formula; system; theory; remark; d_min(Ar-Ta) at the Ar solute [Å]; d_min(Ar-Mo) at the Ar solute [Å]; net Bader charge of the Ar solute [e]; V_Voronoi of the Ar solute [Å3]
Mo(110)/bcc-Ta(110) (coincidence interface, interfacial solute: Ar); lowest-energy site, 1 solute atom per 0.63 nm², 9:8 coincidence of surface unit cells, 19.5° in-plane rotation, Ta strained by 1.1% and 1.1%; r²SCAN; "an idealized interface, with no sites tried inside the Ta; an atom of the conductor has entered the other material"; 2.49; 2.99; -0.36; 17.9